Q: What does r2SCAN meta-GGA give for intermetallic ScCu2Zn2 in P21/m?
A: The imaginary part of the interband dielectric function at 3 eV is 11 and the imaginary part of the interband dielectric function at 5 eV is 8.4.

Task: estimate the r2SCAN meta-GGA result for intermetallic La6Zn5In in Cmmm.
Answer: imaginary part of the interband dielectric function at 3 eV 8.5 and imaginary part of the interband dielectric function at 5 eV 6.3